Relaxed structures from a DFT study of NO adsorbed on Ir(111) precovered with 7.8 Cl per nm²

They can include metastable forms and reference structures, such as a clean host or a free molecule. Learned potentials proposed many of the starting structures, and made any amorphous part.

A slab (Cl8Ir96NO), relaxed in rev-vdW-DF2 with the first 64 atoms held:
106
Lattice="10.9144 0 0 -5.4572 9.4522 0 0 0 27.5" pbc="T T F"
Ir 1.364 0.788 6
Ir 4.093 0.788 6
Ir 6.822 0.788 6
Ir 9.55 0.788 6
Ir 0 3.151 6
Ir 2.729 3.151 6
Ir 5.457 3.151 6
Ir 8.186 3.151 6
Ir -1.364 5.514 6
Ir 1.364 5.514 6
Ir 4.093 5.514 6
Ir 6.822 5.514 6
Ir -2.729 7.877 6
Ir 0 7.877 6
Ir 2.729 7.877 6
Ir 5.457 7.877 6
Ir 0 0 8.228
Ir 2.729 0 8.228
Ir 5.457 0 8.228
Ir 8.186 0 8.228
Ir -1.364 2.363 8.228
Ir 1.364 2.363 8.228
Ir 4.093 2.363 8.228
Ir 6.822 2.363 8.228
Ir -2.729 4.726 8.228
Ir 0 4.726 8.228
Ir 2.729 4.726 8.228
Ir 5.457 4.726 8.228
Ir -4.093 7.089 8.228
Ir -1.364 7.089 8.228
Ir 1.364 7.089 8.228
Ir 4.093 7.089 8.228
Ir 0 1.575 10.456
Ir 2.729 1.575 10.456
Ir 5.457 1.575 10.456
Ir 8.186 1.575 10.456
Ir -1.364 3.938 10.456
Ir 1.364 3.938 10.456
Ir 4.093 3.938 10.456
Ir 6.822 3.938 10.456
Ir -2.729 6.301 10.456
Ir 0 6.301 10.456
Ir 2.729 6.301 10.456
Ir 5.457 6.301 10.456
Ir -4.093 8.665 10.456
Ir -1.364 8.665 10.456
Ir 1.364 8.665 10.456
Ir 4.093 8.665 10.456
Ir 1.364 0.788 12.684
Ir 4.093 0.788 12.684
Ir 6.822 0.788 12.684
Ir 9.55 0.788 12.684
Ir 0 3.151 12.684
Ir 2.729 3.151 12.684
Ir 5.457 3.151 12.684
Ir 8.186 3.151 12.684
Ir -1.364 5.514 12.684
Ir 1.364 5.514 12.684
Ir 4.093 5.514 12.684
Ir 6.822 5.514 12.684
Ir -2.729 7.877 12.684
Ir 0 7.877 12.684
Ir 2.729 7.877 12.684
Ir 5.457 7.877 12.684
Ir -1.358 2.367 14.893
Ir 4.097 2.372 14.894
Ir -2.72 4.721 14.885
Ir -0.001 4.719 14.893
Ir 2.745 4.727 14.902
Ir 5.452 4.725 14.904
Ir -4.095 7.094 14.904
Ir 1.375 7.098 14.903
Ir -2.734 9.444 14.894
Ir 0.01 9.446 14.887
Ir 2.726 9.438 14.903
Ir 5.464 9.437 14.902
Ir 1.37 2.36 14.958
Ir 6.831 2.361 14.958
Ir -1.358 7.082 14.958
Ir 4.101 7.085 14.972
Ir 0.033 1.591 17.074
Ir 2.715 1.583 17.068
Ir 5.49 1.582 17.073
Ir 8.172 1.596 17.072
Ir 1.367 3.901 17.074
Ir 4.11 3.889 17.142
Ir 6.846 3.899 17.077
Ir -2.682 6.3 17.077
Ir -0.025 6.303 17.072
Ir -1.354 8.633 17.073
Ir -4.042 8.674 17.142
Ir 1.34 8.678 17.14
Ir -1.347 3.928 17.152
Ir 2.732 6.295 17.153
Ir 5.478 6.29 17.15
Ir 4.1 8.665 17.153
N 4.111 7.079 18.497
Cl 4.097 0.785 18.946
Cl 9.559 0.871 18.978
Cl 1.296 5.464 18.978
Cl 6.91 5.463 18.979
Cl -1.351 3.931 19.489
Cl 4.108 3.895 19.471
Cl -4.048 8.674 19.471
Cl 1.343 8.677 19.469
O 4.114 7.077 19.698

A slab (Cl8Ir96NO), relaxed in rev-vdW-DF2 with the first 64 atoms held:
106
Lattice="10.9144 0 0 -5.4572 9.4522 0 0 0 27.5" pbc="T T F"
Ir 1.364 0.788 6
Ir 4.093 0.788 6
Ir 6.822 0.788 6
Ir 9.55 0.788 6
Ir 0 3.151 6
Ir 2.729 3.151 6
Ir 5.457 3.151 6
Ir 8.186 3.151 6
Ir -1.364 5.514 6
Ir 1.364 5.514 6
Ir 4.093 5.514 6
Ir 6.822 5.514 6
Ir -2.729 7.877 6
Ir 0 7.877 6
Ir 2.729 7.877 6
Ir 5.457 7.877 6
Ir 0 0 8.228
Ir 2.729 0 8.228
Ir 5.457 0 8.228
Ir 8.186 0 8.228
Ir -1.364 2.363 8.228
Ir 1.364 2.363 8.228
Ir 4.093 2.363 8.228
Ir 6.822 2.363 8.228
Ir -2.729 4.726 8.228
Ir 0 4.726 8.228
Ir 2.729 4.726 8.228
Ir 5.457 4.726 8.228
Ir -4.093 7.089 8.228
Ir -1.364 7.089 8.228
Ir 1.364 7.089 8.228
Ir 4.093 7.089 8.228
Ir 0 1.575 10.456
Ir 2.729 1.575 10.456
Ir 5.457 1.575 10.456
Ir 8.186 1.575 10.456
Ir -1.364 3.938 10.456
Ir 1.364 3.938 10.456
Ir 4.093 3.938 10.456
Ir 6.822 3.938 10.456
Ir -2.729 6.301 10.456
Ir 0 6.301 10.456
Ir 2.729 6.301 10.456
Ir 5.457 6.301 10.456
Ir -4.093 8.665 10.456
Ir -1.364 8.665 10.456
Ir 1.364 8.665 10.456
Ir 4.093 8.665 10.456
Ir 1.364 0.788 12.684
Ir 4.093 0.788 12.684
Ir 6.822 0.788 12.684
Ir 9.55 0.788 12.684
Ir 0 3.151 12.684
Ir 2.729 3.151 12.684
Ir 5.457 3.151 12.684
Ir 8.186 3.151 12.684
Ir -1.364 5.514 12.684
Ir 1.364 5.514 12.684
Ir 4.093 5.514 12.684
Ir 6.822 5.514 12.684
Ir -2.729 7.877 12.684
Ir 0 7.877 12.684
Ir 2.729 7.877 12.684
Ir 5.457 7.877 12.684
Ir 2.751 0.01 14.886
Ir 5.47 0.002 14.932
Ir -1.359 2.371 14.868
Ir 1.377 2.372 14.939
Ir 6.811 2.36 14.937
Ir -0.001 4.716 14.931
Ir 8.169 4.734 14.886
Ir -1.363 7.088 14.851
Ir 1.367 7.064 14.884
Ir 4.105 7.074 14.94
Ir 6.818 7.093 14.932
Ir -5.445 9.445 14.87
Ir 2.725 9.445 14.872
Ir 4.101 2.377 14.981
Ir 2.743 4.716 14.974
Ir 5.447 4.714 14.977
Ir 8.181 1.546 17.03
Ir -0.005 1.597 17.029
Ir -2.721 6.325 17.046
Ir -0.022 6.288 17.042
Ir -1.333 8.643 17.041
Ir 4.133 8.657 17.036
Ir 2.734 1.546 17.101
Ir -1.383 3.945 17.079
Ir 6.857 3.94 17.1
Ir 2.711 6.311 17.098
Ir 5.48 6.335 17.145
Ir 1.379 8.628 17.078
Ir -4.057 8.675 17.08
Ir 5.499 1.532 17.154
Ir 1.328 3.93 17.152
Ir 4.103 3.933 17.388
Cl 9.559 0.788 18.979
Cl -1.349 7.082 19.045
Cl 2.04 0.431 19.143
Cl 8.168 3.897 19.145
Cl 2.099 7.473 19.145
N 4.105 3.93 19.15
Cl 5.646 1.239 19.459
Cl 1.008 3.947 19.458
Cl 5.665 6.607 19.453
O 4.11 3.923 20.299

A slab (Cl8Ir96NO), relaxed in rev-vdW-DF2 with the first 64 atoms held:
106
Lattice="10.9144 0 0 -5.4572 9.4522 0 0 0 27.5" pbc="T T F"
Ir 1.364 0.788 6
Ir 4.093 0.788 6
Ir 6.822 0.788 6
Ir 9.55 0.788 6
Ir 0 3.151 6
Ir 2.729 3.151 6
Ir 5.457 3.151 6
Ir 8.186 3.151 6
Ir -1.364 5.514 6
Ir 1.364 5.514 6
Ir 4.093 5.514 6
Ir 6.822 5.514 6
Ir -2.729 7.877 6
Ir 0 7.877 6
Ir 2.729 7.877 6
Ir 5.457 7.877 6
Ir 0 0 8.228
Ir 2.729 0 8.228
Ir 5.457 0 8.228
Ir 8.186 0 8.228
Ir -1.364 2.363 8.228
Ir 1.364 2.363 8.228
Ir 4.093 2.363 8.228
Ir 6.822 2.363 8.228
Ir -2.729 4.726 8.228
Ir 0 4.726 8.228
Ir 2.729 4.726 8.228
Ir 5.457 4.726 8.228
Ir -4.093 7.089 8.228
Ir -1.364 7.089 8.228
Ir 1.364 7.089 8.228
Ir 4.093 7.089 8.228
Ir 0 1.575 10.456
Ir 2.729 1.575 10.456
Ir 5.457 1.575 10.456
Ir 8.186 1.575 10.456
Ir -1.364 3.938 10.456
Ir 1.364 3.938 10.456
Ir 4.093 3.938 10.456
Ir 6.822 3.938 10.456
Ir -2.729 6.301 10.456
Ir 0 6.301 10.456
Ir 2.729 6.301 10.456
Ir 5.457 6.301 10.456
Ir -4.093 8.665 10.456
Ir -1.364 8.665 10.456
Ir 1.364 8.665 10.456
Ir 4.093 8.665 10.456
Ir 1.364 0.788 12.684
Ir 4.093 0.788 12.684
Ir 6.822 0.788 12.684
Ir 9.55 0.788 12.684
Ir 0 3.151 12.684
Ir 2.729 3.151 12.684
Ir 5.457 3.151 12.684
Ir 8.186 3.151 12.684
Ir -1.364 5.514 12.684
Ir 1.364 5.514 12.684
Ir 4.093 5.514 12.684
Ir 6.822 5.514 12.684
Ir -2.729 7.877 12.684
Ir 0 7.877 12.684
Ir 2.729 7.877 12.684
Ir 5.457 7.877 12.684
Ir 10.91 0.003 14.932
Ir -1.352 2.355 14.87
Ir 1.386 2.373 14.886
Ir 4.104 2.364 14.932
Ir 6.817 2.355 14.872
Ir -2.724 4.734 14.868
Ir 0.012 4.734 14.939
Ir 5.446 4.722 14.937
Ir -1.367 7.078 14.93
Ir 6.804 7.096 14.886
Ir 0.002 9.427 14.884
Ir 2.74 9.436 14.94
Ir -2.728 9.45 14.851
Ir 2.736 4.74 14.982
Ir 1.377 7.079 14.974
Ir 4.083 7.077 14.975
Ir 2.758 1.553 17.041
Ir 8.225 1.566 17.037
Ir 6.815 3.909 17.03
Ir -1.37 3.959 17.029
Ir -1.388 8.65 17.041
Ir -4.086 8.686 17.046
Ir 5.471 1.538 17.078
Ir 0.034 1.585 17.08
Ir 1.368 3.909 17.101
Ir -2.749 6.308 17.08
Ir 5.491 6.302 17.1
Ir 1.346 8.673 17.098
Ir 4.114 8.696 17.145
Ir 4.133 3.894 17.154
Ir -0.038 6.292 17.151
Ir 2.737 6.295 17.388
Cl 8.192 3.148 18.979
Cl -2.719 9.449 19.045
Cl 6.188 0.383 19.145
Cl 0.672 2.796 19.143
Cl 6.802 6.257 19.146
N 2.74 6.286 19.15
Cl 4.282 3.597 19.458
Cl -0.357 6.315 19.458
Cl 4.294 8.967 19.454
O 2.747 6.269 20.299

A slab (Cl8Ir96NO), relaxed in rev-vdW-DF2 with the first 64 atoms held:
106
Lattice="10.9144 0 0 -5.4572 9.4522 0 0 0 27.5" pbc="T T F"
Ir 1.364 0.788 6
Ir 4.093 0.788 6
Ir 6.822 0.788 6
Ir 9.55 0.788 6
Ir 0 3.151 6
Ir 2.729 3.151 6
Ir 5.457 3.151 6
Ir 8.186 3.151 6
Ir -1.364 5.514 6
Ir 1.364 5.514 6
Ir 4.093 5.514 6
Ir 6.822 5.514 6
Ir -2.729 7.877 6
Ir 0 7.877 6
Ir 2.729 7.877 6
Ir 5.457 7.877 6
Ir 0 0 8.228
Ir 2.729 0 8.228
Ir 5.457 0 8.228
Ir 8.186 0 8.228
Ir -1.364 2.363 8.228
Ir 1.364 2.363 8.228
Ir 4.093 2.363 8.228
Ir 6.822 2.363 8.228
Ir -2.729 4.726 8.228
Ir 0 4.726 8.228
Ir 2.729 4.726 8.228
Ir 5.457 4.726 8.228
Ir -4.093 7.089 8.228
Ir -1.364 7.089 8.228
Ir 1.364 7.089 8.228
Ir 4.093 7.089 8.228
Ir 0 1.575 10.456
Ir 2.729 1.575 10.456
Ir 5.457 1.575 10.456
Ir 8.186 1.575 10.456
Ir -1.364 3.938 10.456
Ir 1.364 3.938 10.456
Ir 4.093 3.938 10.456
Ir 6.822 3.938 10.456
Ir -2.729 6.301 10.456
Ir 0 6.301 10.456
Ir 2.729 6.301 10.456
Ir 5.457 6.301 10.456
Ir -4.093 8.665 10.456
Ir -1.364 8.665 10.456
Ir 1.364 8.665 10.456
Ir 4.093 8.665 10.456
Ir 1.364 0.788 12.684
Ir 4.093 0.788 12.684
Ir 6.822 0.788 12.684
Ir 9.55 0.788 12.684
Ir 0 3.151 12.684
Ir 2.729 3.151 12.684
Ir 5.457 3.151 12.684
Ir 8.186 3.151 12.684
Ir -1.364 5.514 12.684
Ir 1.364 5.514 12.684
Ir 4.093 5.514 12.684
Ir 6.822 5.514 12.684
Ir -2.729 7.877 12.684
Ir 0 7.877 12.684
Ir 2.729 7.877 12.684
Ir 5.457 7.877 12.684
Ir 2.743 0.007 14.885
Ir 10.91 0.002 14.87
Ir 1.376 2.377 14.879
Ir -0.007 4.718 14.865
Ir 2.734 4.723 14.941
Ir -1.363 7.088 14.863
Ir 1.368 7.099 14.865
Ir 4.087 7.072 14.879
Ir 6.823 7.073 14.884
Ir 5.471 0.012 14.957
Ir 8.192 0.02 14.953
Ir 9.536 2.348 14.953
Ir 4.106 2.367 14.968
Ir 6.824 2.361 14.977
Ir 5.46 4.713 14.968
Ir 8.183 4.708 14.957
Ir 0.001 6.301 16.997
Ir -4.071 8.652 16.99
Ir 0.044 1.553 17.055
Ir 2.734 1.579 17.08
Ir -1.343 3.958 17.084
Ir 1.346 3.964 17.067
Ir -2.703 6.304 17.078
Ir 2.697 6.304 17.067
Ir 5.457 6.294 17.08
Ir -1.354 8.64 17.078
Ir 1.358 8.636 17.084
Ir 4.134 8.638 17.055
Ir 5.441 1.548 17.172
Ir 4.069 3.952 17.158
Ir 6.837 3.966 17.172
Ir 8.237 1.546 17.363
Cl 1.416 1.191 19.09
N 8.398 1.453 19.118
Cl -0.064 4.211 19.135
Cl 1.78 7.402 19.135
Cl -2.075 7.499 19.131
Cl 5.137 7.632 19.089
Cl 3.709 4.161 19.426
Cl 5.293 1.237 19.459
Cl 7.033 4.25 19.459
O 8.629 1.321 20.242

A slab (Cl8Ir96NO), relaxed in rev-vdW-DF2 with the first 64 atoms held:
106
Lattice="10.9144 0 0 -5.4572 9.4522 0 0 0 27.5" pbc="T T F"
Ir 1.364 0.788 6
Ir 4.093 0.788 6
Ir 6.822 0.788 6
Ir 9.55 0.788 6
Ir 0 3.151 6
Ir 2.729 3.151 6
Ir 5.457 3.151 6
Ir 8.186 3.151 6
Ir -1.364 5.514 6
Ir 1.364 5.514 6
Ir 4.093 5.514 6
Ir 6.822 5.514 6
Ir -2.729 7.877 6
Ir 0 7.877 6
Ir 2.729 7.877 6
Ir 5.457 7.877 6
Ir 0 0 8.228
Ir 2.729 0 8.228
Ir 5.457 0 8.228
Ir 8.186 0 8.228
Ir -1.364 2.363 8.228
Ir 1.364 2.363 8.228
Ir 4.093 2.363 8.228
Ir 6.822 2.363 8.228
Ir -2.729 4.726 8.228
Ir 0 4.726 8.228
Ir 2.729 4.726 8.228
Ir 5.457 4.726 8.228
Ir -4.093 7.089 8.228
Ir -1.364 7.089 8.228
Ir 1.364 7.089 8.228
Ir 4.093 7.089 8.228
Ir 0 1.575 10.456
Ir 2.729 1.575 10.456
Ir 5.457 1.575 10.456
Ir 8.186 1.575 10.456
Ir -1.364 3.938 10.456
Ir 1.364 3.938 10.456
Ir 4.093 3.938 10.456
Ir 6.822 3.938 10.456
Ir -2.729 6.301 10.456
Ir 0 6.301 10.456
Ir 2.729 6.301 10.456
Ir 5.457 6.301 10.456
Ir -4.093 8.665 10.456
Ir -1.364 8.665 10.456
Ir 1.364 8.665 10.456
Ir 4.093 8.665 10.456
Ir 1.364 0.788 12.684
Ir 4.093 0.788 12.684
Ir 6.822 0.788 12.684
Ir 9.55 0.788 12.684
Ir 0 3.151 12.684
Ir 2.729 3.151 12.684
Ir 5.457 3.151 12.684
Ir 8.186 3.151 12.684
Ir -1.364 5.514 12.684
Ir 1.364 5.514 12.684
Ir 4.093 5.514 12.684
Ir 6.822 5.514 12.684
Ir -2.729 7.877 12.684
Ir 0 7.877 12.684
Ir 2.729 7.877 12.684
Ir 5.457 7.877 12.684
Ir 1.373 2.344 14.944
Ir 6.82 2.342 14.942
Ir 9.556 2.346 14.864
Ir 4.098 2.376 14.897
Ir 0.008 4.713 14.915
Ir 2.72 4.721 14.888
Ir 5.475 4.722 14.887
Ir 8.189 4.711 14.914
Ir -1.36 7.088 14.871
Ir 4.101 7.104 14.907
Ir -2.737 9.446 14.895
Ir 0.018 9.448 14.896
Ir 2.736 9.435 14.947
Ir 5.456 9.431 14.949
Ir 1.373 7.073 14.953
Ir 6.822 7.074 14.956
Ir -1.356 3.891 17.034
Ir 4.1 3.924 17.034
Ir -1.355 8.643 17.014
Ir 0.018 1.571 17.079
Ir 2.745 1.578 17.079
Ir 5.457 1.581 17.085
Ir 8.184 1.573 17.081
Ir 6.838 3.922 17.138
Ir -2.707 6.294 17.09
Ir -0.001 6.298 17.087
Ir 2.704 6.285 17.068
Ir 5.502 6.283 17.074
Ir -4.036 8.647 17.146
Ir 1.332 8.65 17.14
Ir 1.37 3.923 17.15
Ir 4.103 8.65 17.31
Cl 9.557 2.263 19.034
Cl 4.099 5.495 18.968
Cl 4.101 1.395 19.091
Cl -1.354 6.128 19.102
N 4.104 8.612 19.079
Cl 1.391 3.887 19.471
Cl 6.814 3.889 19.462
Cl -3.817 8.589 19.459
Cl 1.117 8.587 19.454
O 4.113 8.6 20.23

A slab (Cl8Ir96), relaxed in rev-vdW-DF2 with the first 64 atoms held:
104
Lattice="10.9144 0 0 -5.4572 9.4522 0 0 0 27.5" pbc="T T F"
Ir 1.364 0.788 6
Ir 4.093 0.788 6
Ir 6.822 0.788 6
Ir 9.55 0.788 6
Ir 0 3.151 6
Ir 2.729 3.151 6
Ir 5.457 3.151 6
Ir 8.186 3.151 6
Ir -1.364 5.514 6
Ir 1.364 5.514 6
Ir 4.093 5.514 6
Ir 6.822 5.514 6
Ir -2.729 7.877 6
Ir 0 7.877 6
Ir 2.729 7.877 6
Ir 5.457 7.877 6
Ir 0 0 8.228
Ir 2.729 0 8.228
Ir 5.457 0 8.228
Ir 8.186 0 8.228
Ir -1.364 2.363 8.228
Ir 1.364 2.363 8.228
Ir 4.093 2.363 8.228
Ir 6.822 2.363 8.228
Ir -2.729 4.726 8.228
Ir 0 4.726 8.228
Ir 2.729 4.726 8.228
Ir 5.457 4.726 8.228
Ir -4.093 7.089 8.228
Ir -1.364 7.089 8.228
Ir 1.364 7.089 8.228
Ir 4.093 7.089 8.228
Ir 0 1.575 10.456
Ir 2.729 1.575 10.456
Ir 5.457 1.575 10.456
Ir 8.186 1.575 10.456
Ir -1.364 3.938 10.456
Ir 1.364 3.938 10.456
Ir 4.093 3.938 10.456
Ir 6.822 3.938 10.456
Ir -2.729 6.301 10.456
Ir 0 6.301 10.456
Ir 2.729 6.301 10.456
Ir 5.457 6.301 10.456
Ir -4.093 8.665 10.456
Ir -1.364 8.665 10.456
Ir 1.364 8.665 10.456
Ir 4.093 8.665 10.456
Ir 1.364 0.788 12.684
Ir 4.093 0.788 12.684
Ir 6.822 0.788 12.684
Ir 9.55 0.788 12.684
Ir 0 3.151 12.684
Ir 2.729 3.151 12.684
Ir 5.457 3.151 12.684
Ir 8.186 3.151 12.684
Ir -1.364 5.514 12.684
Ir 1.364 5.514 12.684
Ir 4.093 5.514 12.684
Ir 6.822 5.514 12.684
Ir -2.729 7.877 12.684
Ir 0 7.877 12.684
Ir 2.729 7.877 12.684
Ir 5.457 7.877 12.684
Ir 2.749 0 14.887
Ir 5.471 0.001 14.945
Ir -1.358 2.372 14.876
Ir 1.367 2.365 14.939
Ir 4.096 2.353 14.944
Ir 6.82 2.354 14.936
Ir -2.735 4.737 14.889
Ir 0 4.713 14.945
Ir 2.73 4.728 14.941
Ir 5.468 4.726 14.941
Ir -1.362 7.087 14.857
Ir 1.362 7.071 14.887
Ir 4.104 7.086 14.94
Ir 6.817 7.093 14.946
Ir -5.446 9.444 14.877
Ir 2.725 9.445 14.88
Ir 8.174 1.545 17.036
Ir -0.004 1.606 17.038
Ir -0.018 6.284 17.05
Ir 4.136 8.653 17.046
Ir 2.747 1.564 17.11
Ir -1.379 3.945 17.094
Ir 4.1 3.933 17.077
Ir 6.829 3.945 17.103
Ir -2.724 6.326 17.056
Ir 2.723 6.289 17.104
Ir -1.33 8.646 17.051
Ir 1.375 8.635 17.092
Ir -4.063 8.672 17.087
Ir 5.469 1.575 17.163
Ir 1.378 3.93 17.163
Ir 5.46 6.296 17.163
Cl 9.558 0.786 18.982
Cl -1.357 7.08 19.049
Cl 2.023 0.414 19.133
Cl 8.184 3.887 19.134
Cl 2.093 7.491 19.134
Cl 5.481 1.522 19.472
Cl 1.338 3.947 19.472
Cl 5.498 6.317 19.472
